## USb (Fm-3m), neutral U vacancy, 32-atom cell
PBEsol results
remark: doubtful
total magnetization of the cell: 38.13 μB